Computed values

* Hf3WAl8 (Cm), neutral Hf vacancy (next to 12 Al and 4 Hf), 36-atom host supercell, chemical potentials taken from the elemental phases: r2SCAN+SOC (remark: doubtful: it includes the strain energy of another functional's geometry) formation energy 3.22 eV
* MgCu6Zn6 (P6/mmm), neutral antisite Mg on the Zn sublattice (15-fold site), 39-atom host supercell, chemical potentials taken from the elemental phases: DFT-r2SCAN formation energy -0.17 eV
* In4AlP4Sb (Imm2), neutral Al interstitial, 30-atom host supercell, chemical potentials taken from the elemental phases: DFT-PBEsol formation energy 2.27 eV
* CeCr2CSi2 (P4/mmm), neutral antisite Si on the C sublattice, 24-atom host supercell, chemical potentials taken from the elemental phases: DFT-r2SCAN formation energy 1.81 eV
* LaSc2NO2 (P-3m1), neutral Sc vacancy, 24-atom host supercell, chemical potentials taken from the elemental phases: DFT-HSE06 (remark: doubtful: it includes the strain energy of another functional's geometry) formation energy 4.10 eV
* TiAl2 (I4/mmm), neutral Al vacancy, Ti-rich case, periodic cell with 27 atoms: DFT-r2SCAN formation energy 1.22 eV
* LaIr2Al3 (Cmcm), neutral Al-on-Ir antisite, 24-atom cell, from the pure elements: DFT-r2SCAN formation energy 1.58 eV
* Mg2Zn3Al (R-3m), neutral Al-on-Zn antisite, 24-atom cell, from the pure elements: DFT-r2SCAN formation energy 0.28 eV
* InAl4P2As3 (Cm), neutral P vacancy (next to 2 Al and 2 In), 30-atom host supercell, chemical potentials taken from the elemental phases: DFT-r2SCAN formation energy 3.69 eV
* SrAg2S2 (I41/amd), neutral Sr vacancy, 30-atom host supercell, chemical potentials taken from the elemental phases: r2SCAN+D3(BJ) formation energy 7.28 eV
* MgHfRh4Zn2 (P4/mmm), neutral Mg vacancy, 32-atom cell, from the pure elements: vdW-DF3-opt1 formation energy 3.20 eV
* Pd3Se (P1), neutral Se vacancy, Se-rich case, periodic cell with 32 atoms: SevenNet-0 (machine-learned potential) formation energy 0.75 eV
* Ta2Nb2As5P3 (Cm), neutral P vacancy (next to 3 As, 3 Nb and 2 Ta), 36-atom host supercell, chemical potentials taken from the elemental phases: DFT-PBEsol formation energy 3.06 eV
* Mg4Au2Zn (R-3m), neutral antisite Au on the Mg sublattice (11-fold site), 28-atom host supercell, chemical potentials taken from the elemental phases: DFT-HSE06 (remark: doubtful: it includes the strain energy of another functional's geometry) formation energy 0.10 eV
* SnGe3 (Cmcm), neutral Ge vacancy (next to 2 Ge and 2 Sn), 32-atom cell, Ge-rich: DFT-PBEsol formation energy 1.57 eV
* CuAlSeTe (I212121), neutral Cu vacancy, 32-atom host supercell, chemical potentials taken from the elemental phases: PET-OMat-S (machine-learned potential) formation energy -0.02 eV
* Sc4CdZnO8 (F-43m), neutral O vacancy (next to 3 Sc and 1 Zn), 28-atom host supercell, chemical potentials taken from the elemental phases: DFT-PBEsol formation energy 5.64 eV
* TaSe4 (C2/c), neutral interstitial Ar atom, Se-rich case, periodic cell with 30 atoms: PET-OMat-S (machine-learned potential) formation energy 2.02 eV
* Pt2S2SeTe (Cm), neutral antisite Se on the Te sublattice (site 2 of 2), 36-atom host supercell, chemical potentials taken from the elemental phases: PET-OMat-S (machine-learned potential) (remark: doubtful: it includes the strain energy of another functional's geometry) formation energy -0.18 eV
* InSb5Te9 (P3m1), neutral Te vacancy (site 5 of 9), 45-atom host supercell, chemical potentials taken from the elemental phases: optB86b-vdW (remark: doubtful: it includes the strain energy of another functional's geometry) formation energy 1.51 eV
* Pd3NiSb8 (R-3), neutral interstitial C atom, 24-atom host supercell, chemical potentials taken from the elemental phases: PET-OMAD-S (machine-learned potential) formation energy 3.46 eV
* Zr2TiSiO8 (Cmm2), neutral Ti vacancy, 48-atom host supercell, chemical potentials taken from the elemental phases: DFT-PBEsol (remark: doubtful) formation energy 14.13 eV
* Ca2MgNi2 (P4/mbm), neutral Mg vacancy, 30-atom host supercell, chemical potentials taken from the elemental phases: DFT-PBEsol formation energy 1.27 eV
* Ca3ZnAl3Ge2 (P-62m), neutral antisite Zn on the Ge sublattice, 27-atom host supercell, chemical potentials taken from the elemental phases: optB86b-vdW (remark: doubtful: it includes the strain energy of another functional's geometry) formation energy 0.97 eV